all-electron r2SCAN ΔSCF on r2SCAN+rVV10 geometries run on gaseous 1,1-dimethylhydrazine (Me2NNH2), C atom (bonded to 3 H and N; one of 2 alike), isolated molecule finished: XPS chemical shift of C 1s vs. C bonded to 4 H in CH₄(g) = 0.41 eV